DFT results

amorphous HfO2 with 6.7 OH/nm², reaction O-H* + InCp → O-In* + CpH (InCp = (cyclopentadienyl)indium), 1.19 nm² supercell, gas pressure 10 Pa | transition-state theory on HSE06-D3(BJ)//r2SCAN+rVV10 (remark: not checked against measurements; one patch of a glass that a learned potential made) | Arrhenius activation energy of desorption of the gaseous product (250 °C): 0.41 eV | log10 of the rate constant of desorption of the gaseous product in s⁻¹ (250 °C): 12.0
alpha-cristobalite SiO2(101) with 4.9 surface NH2 sites/nm², reaction N-H* + RuCp2 → N-Ru(C5H5)* + CpH (RuCp2 = bis(cyclopentadienyl)ruthenium), 1.63 nm² supercell, gas pressure 10 Pa | transition-state theory on r2SCAN+rVV10 (remark: not checked against measurements; the slab has a lower form; the surface is metastable, as it has a lower form) | Arrhenius activation energy of desorption of the gaseous product (250 °C): 1.12 eV | log10 of the prefactor of desorption of the gaseous product in s⁻¹ (250 °C): 18.3 | log10 of the rate constant of desorption of the gaseous product in s⁻¹ (250 °C): 7.5